Simulation summary

With ωB97M-V/SMD//B3LYP-D4, we obtain for the aqueous cleavage of the Si-N bond of Si(OH)3-NHSiH3 (a cluster model of silicon nitride) by water (helped by NH4⁺) (3 further explicit waters, etchant at 1 mol/L, associative path) (remark: this method missed its lab check; ωB97M-V's Si-N barriers are far below those from measured etch rates) a gas-phase electronic part of the Gibbs energy barrier at 25 °C of -47.3 kJ/mol, a continuum solvation part of the Gibbs energy barrier at 25 °C of 54.6 kJ/mol, a zero-point part of the Gibbs energy barrier at 25 °C of 5.6 kJ/mol, a thermal enthalpy part of the Gibbs energy barrier at 25 °C of -4.5 kJ/mol and an entropic (-TΔS) part of the Gibbs energy barrier at 25 °C of 62.8 kJ/mol. Calculations on aqueous Si–N cleavage of the Si(NH2)2F-NHSiH3 cluster model of SiN_x with water as the reactant and H2SO4 as the promoter (3 further explicit waters, etchant at 1 mol/L, its parts already together, associative path) with ωB97M-V/SMD//B3LYP-D4 (remark: this method missed its lab check; probably overstates the barrier, as another protonated group would leave first; ωB97M-V's Si-N barriers are far below those from measured etch rates) yield a gas-phase electronic part of the Gibbs energy barrier at 25 °C of 222.9 kJ/mol, a continuum solvation part of the Gibbs energy barrier at 25 °C of -139.5 kJ/mol, a zero-point part of the Gibbs energy barrier at 25 °C of -5.3 kJ/mol, a thermal enthalpy part of the Gibbs energy barrier at 25 °C of -0.5 kJ/mol and an entropic (-TΔS) part of the Gibbs energy barrier at 25 °C of -1.2 kJ/mol. With ωB97M-V/SMD//B3LYP-D4, we obtain for Si–C bond cleavage in the SiC or SiCO cluster model Si(OH)3-CH2SiH3 by HF2⁻ in aqueous solution (6 further explicit waters, etchant at 1 mol/L, associative path) (remark: this method missed its lab check) a gas-phase electronic part of the Gibbs energy barrier at 25 °C of 48.6 kJ/mol, a continuum solvation part of the Gibbs energy barrier at 25 °C of 50.5 kJ/mol, a zero-point part of the Gibbs energy barrier at 25 °C of -0.4 kJ/mol, a thermal enthalpy part of the Gibbs energy barrier at 25 °C of 0.8 kJ/mol and an entropic (-TΔS) part of the Gibbs energy barrier at 25 °C of 51.5 kJ/mol. With ωB97M-V/SMD//B3LYP-D4, we obtain for the aqueous oxidation of the Si-Si bond of Si(OSiH3)(SiH3)(OH)-SiH3 (a cluster model of silicon with oxygen) by HO2⁻ (3 further explicit waters, etchant at 1 mol/L, multistep oxidation) (remark: this method missed its lab check) a gas-phase electronic part of the Gibbs energy barrier at 25 °C of -3.5 kJ/mol, a continuum solvation part of the Gibbs energy barrier at 25 °C of 23.8 kJ/mol, a zero-point part of the Gibbs energy barrier at 25 °C of 0.8 kJ/mol, a thermal enthalpy part of the Gibbs energy barrier at 25 °C of -5.0 kJ/mol and an entropic (-TΔS) part of the Gibbs energy barrier at 25 °C of 13.2 kJ/mol. Calculations on the reaction of the SiO2 model cluster Si(OH)2F-OSiH3 with HF2⁻ and NH4⁺ in water that breaks the Si–O bond (3 further explicit waters, etchant at 1 mol/L, its parts already together, associative path) with ωB97M-V/SMD//B3LYP-D4 (remark: this method missed its lab check) yield a gas-phase electronic part of the Gibbs energy barrier at 25 °C of -28.5 kJ/mol, a continuum solvation part of the Gibbs energy barrier at 25 °C of -4.8 kJ/mol, a zero-point part of the Gibbs energy barrier at 25 °C of 16.6 kJ/mol, a thermal enthalpy part of the Gibbs energy barrier at 25 °C of -4.1 kJ/mol and an entropic (-TΔS) part of the Gibbs energy barrier at 25 °C of 61.9 kJ/mol. Calculations on Si-O bond breaking by NH3(aq) in SiO2 modeled as a SiF3-OSi(OH)3 cluster (3 further explicit waters, etchant at 1 mol/L, associative path) with ωB97M-V/SMD//B3LYP-D4 (remark: this method missed its lab check) yield a gas-phase electronic part of the Gibbs energy barrier at 25 °C of -9.0 kJ/mol, a continuum solvation part of the Gibbs energy barrier at 25 °C of 100.1 kJ/mol, a zero-point part of the Gibbs energy barrier at 25 °C of -12.6 kJ/mol, a thermal enthalpy part of the Gibbs energy barrier at 25 °C of 3.9 kJ/mol and an entropic (-TΔS) part of the Gibbs energy barrier at 25 °C of -9.6 kJ/mol. Calculations on the Ge(GeH3)2F-H + HO2⁻ reaction (aqueous Ge–H oxidation, Ge cluster model) (3 further explicit waters, etchant at 1 mol/L, multistep oxidation) with ωB97M-V/SMD//B3LYP-D4 (remark: this method missed its lab check; probably too high, as this functional overestimates saddles with a long O-O bond; ωB97M-V's barriers for Ge and SiGe are far above those from measured etch rates) yield a gas-phase electronic part of the Gibbs energy barrier at 25 °C of 145.5 kJ/mol, a continuum solvation part of the Gibbs energy barrier at 25 °C of -14.9 kJ/mol, a zero-point part of the Gibbs energy barrier at 25 °C of -9.9 kJ/mol, a thermal enthalpy part of the Gibbs energy barrier at 25 °C of -1.1 kJ/mol and an entropic (-TΔS) part of the Gibbs energy barrier at 25 °C of 1.6 kJ/mol.